r²SCAN+U with independent particles and r²SCAN+U's gap, at long wavelengths run on AlCr12Rh7O48 (R3) finished: long-wave birefringence by independent particles = 0.002, long-wave refractive index by independent particles = 2.95
r²SCAN with independent particles and HSE06's gap, at long wavelengths run on InLa3SiTe7 (P63, #173) finished: long-wave birefringence by independent particles = 0.007, long-wave refractive index by independent particles = 3.47